At the MACE-MPA-0 (machine-learned potential) level, In substituting for Cd (In_Cd) (site 5 of 5) in Cd5Zn5S8Te2 (P1, triclinic) (site fraction 1/10) shows a substitution energy of 0.45 eV.
According to PBEsol, BaSrCrNbO6 (F-43m, cubic) (remark: not the ground state) has a volume of 12.4 Å³ per atom.